In the lab, ZnO (P63mc) shows an electron affinity of 4.35 eV (approximate). DFT-PBEsol predicts that the (1 1 0) facet of tetragonal zinc monoxide (ZnO) [#87] (t<sub>film</sub> = 11.6 Å) has a CBM depth below vacuum of 4.50 eV.
DFT-HSE06 gives the (11-20) facet of rhombohedral In<sub>5</sub>NAs<sub>3</sub>Sb [#160] (t<sub>film</sub> = 8.4 Å) a CBM depth below vacuum of 4.29 eV.
r²SCAN+D3(BJ) gives a two-dimensional structure of Hf<sub>2</sub>Sn<sub>2</sub>PtSe<sub>10</sub> a CBM depth below vacuum of 4.91 eV.
DFT-HSE06 predicts that the (001) surface of CdSnGe2O6 [C2/c] (7.9 Å film) has a CBM depth below vacuum of 3.41 eV.
MS-PBEl predicts that the (100) surface of CaAg2SiSe4 [I222] (10.6 Å film) has a CBM depth below vacuum of 4.30 eV.
HISS predicts that the (100) surface of Mg2AgGaSe4 [I-42m] (14.9 Å film) has a CBM depth below vacuum of 4.61 eV.
DFT-PBEsol gives a slab cut parallel to the (11-20) plane of MgHfAs<sub>2</sub> (thickness t ≈ 8 Å (ordered-cell indices), P substitution at the outermost As sites) a CBM depth below vacuum of 4.18 eV.
HISS+SOC predicts that the (0 0 1) facet of monoclinic Ca<sub>2</sub>LaSbO<sub>6</sub> [#14] (t<sub>film</sub> = 4.1 Å) has a CBM depth below vacuum of 1.59 eV.
DFT (LDA) gives the (0 0 1) facet of orthorhombic Sc<sub>2</sub>InN<sub>3</sub> [#63] (t<sub>film</sub> = 9.1 Å) a CBM depth below vacuum of 3.05 eV.
HISS+SOC predicts that the (0 0 1) facet of cubic CdHfF<sub>6</sub> [#225] (t<sub>film</sub> = 4.2 Å) has a CBM depth below vacuum of 3.98 eV.
GAM predicts that the (1 0 0) facet of orthorhombic HgP<sub>2</sub> [#33] (t<sub>film</sub> = 9.8 Å) has a CBM depth below vacuum of 3.42 eV.
DFT-PBEsol predicts that the (1 1 0) facet of cubic Fr<sub>2</sub>NaInF<sub>6</sub> [#225] (t<sub>film</sub> = 12.7 Å) has a CBM depth below vacuum of 2.78 eV.
HISS gives a (010) film of Cs2HOCl (about 9 Å thick (on the ordered crystal's own axes), with Tl for the outermost Cs) a CBM depth below vacuum of 0.81 eV.
SCAN+rVV10 gives the (100) surface of Ca2AsH [P4/nmm] (10.9 Å film) a CBM depth below vacuum of 1.68 eV.
r²SCAN+D3(BJ) predicts that the (1 0 0) facet of orthorhombic In<sub>5</sub>PAs<sub>4</sub> [#44] (t<sub>film</sub> = 8.5 Å) has a CBM depth below vacuum of 3.95 eV.
HSE03 predicts that the (1 0 0) facet of tetragonal GaAl<sub>4</sub>Sb<sub>5</sub> [#119] (t<sub>film</sub> = 6.5 Å) has a CBM depth below vacuum of 4.71 eV.